With HSE06//r2SCAN+rVV10, we obtain for initially bare InP(110), after adsorbing 8.2 Br per nm² (1.47 nm² cell) (remark: a rebuilt layer, which a real surface needn't reach; r2SCAN+rVV10 missed its lab check on level shifts) a ΔV_vac relative to the unmodified surface, referenced to the bulk-like potential in the slab interior of 1.72 eV. With binary-encounter-Bethe (BEB) theory on G0W0 levels//ωB97X-D3(BJ), we obtain for gaseous B(CO) (name: carbonylboron) (remark: not checked against measurements) a total electron-impact ionization cross section at 70 eV of 4.97 Å², a total electron-impact ionization cross section at 100 eV of 4.92 Å², a total electron-impact ionization cross section at 200 eV of 4.02 Å², a total electron-impact ionization cross section at 500 eV of 2.42 Å² and a total electron-impact ionization cross section at 1000 eV of 1.49 Å².